DFT results

Within PW91, the neutral Sr vacancy in ordered Sr₀.₅Ca₀.₅F₂ (P4/mmm) (48-atom cell) is found to have a calculated widest gap near the Fermi level of 7.067 eV and a calculated gap between filled and empty levels of 0.000 eV.